{"formula": "KAgZnCl5", "sg": "C2/c, No. 15", "xc": "r2SCAN+rVV10", "minimum Zn–Cl interatomic distance [angstrom]": 2.23, "minimum Ag–Cl interatomic distance [angstrom]": 2.40, "minimum K–Cl interatomic distance [angstrom]": 3.08}